First-principles data

DFT (r2SCAN) run on V7Co intermetallic [Im-3m], Zr atom occupying a vanadium lattice site (Zr_V) (next to 8 V), substituted fraction x = 1/28 finished: substitution energy E_sub = 1.48 eV
DFT (r2SCAN) run on TaSiC2 [R3m], neutral Ta vacancy, 28-atom cell finished: average displacement of first-nearest-neighbor atoms away from the defect site = 0.093 Å, maximum host-atom displacement Δr_max = 0.096 Å
hybrid DFT (HSE06) run on double perovskite Ca2CoTeO6, (010) slab, 8.4 Å slab finished: surface energy σ = 1.49 J/m2
hybrid DFT (HSE06) run on Al2TeSe4 [I4/m] finished: theoretical Eg = 2.30 eV